Calculated properties

| compound | space group | theory | result |
|---|---|---|---|
| Ruddlesden-Popper K3Zn2F7 | - | DFT (r2SCAN) | hole mass (in the ab plane) 1.1 m_e |
| C13H20ClGaN2O2 | P-1 | r²SCAN+rVV10 | hole mass (along b) 8.0 m_e |
| Cu1 Ir1 O6 Ta1 | P42nm | DFT (r2SCAN) | hole mass (in the ab plane) 3.8 m_e; hole mass (along c) 6.8 m_e |
| C10H12F6NO2P | P-1 | r²SCAN+rVV10 | hole mass (at 7° from c) 6.3 m_e; hole mass (at 10° from the normal to the bc plane) 12 m_e |
| TlPbI2Cl | Cmcm | r²SCAN+rVV10 | hole mass (along a) 0.66 m_e; hole mass (along b) 0.67 m_e; hole mass (along c) 1.0 m_e |
| Li1 S2 Tl1 Zn1 | I-4m2 | DFT (r2SCAN) | hole mass (in the ab plane) 0.58 m_e; hole mass (along c) 0.60 m_e |
| Ba1 O6 V1 W1 | C2 | r²SCAN+U | hole mass (at 20° from [10−1]) 5.9 m_e; hole mass (at 14° from [101]) 23 m_e; hole mass (along b) 24 m_e |
| TlBa4SbO8 | Cmmm | DFT (r2SCAN) | hole mass (along c) 1.2 m_e; hole mass (along a) 1.3 m_e; hole mass (along b) 7.4 m_e |
| Ca1 O21 P6 Ta2 | C2/m | DFT (r2SCAN) | hole mass (along b) 1.7 m_e; hole mass (at 15° from the normal to the bc plane) 49 m_e |
| CaAcMo2O8 | I-4 | r²SCAN+U | hole mass (in the ab plane) 4.0 m_e; hole mass (along c) 40 m_e |
| Cu2Ge3Te4 | C2/m | r²SCAN+rVV10 | hole mass (along b) 0.12 m_e; hole mass (at 4° from the normal to the bc plane) 0.27 m_e; hole mass (at 4° from c) 0.47 m_e |
| ordered W0.5Mo0.5Se1.5S0.5 | P3m1 | r²SCAN+rVV10 | hole mass (in the ab plane) 0.72 m_e; hole mass (along c) 4.9 m_e |
| Sr2InRuO6 | C2/m | DFT (r2SCAN) | hole mass (at 20° from [101]) 2.0 m_e; hole mass (along b) 2.9 m_e; hole mass (at 14° from [10−1]) 3.5 m_e |
| argyrodite-type Ag8SiS6 | Pna21 | DFT (r2SCAN) | hole mass (along c) 1.6 m_e; hole mass (along a) 3.5 m_e; hole mass (along b) 4.0 m_e |
| F2 Xe1 | I4/mmm | r²SCAN+rVV10 | hole mass (in the ab plane) 2.7 m_e; hole mass (along c) 1.4 m_e |
| Pt2 Sn2 V1 Y1 | Pmn21 | DFT (r2SCAN) | hole mass (along a) 0.72 m_e; hole mass (along c) 1.5 m_e; hole mass (along b) 15 m_e |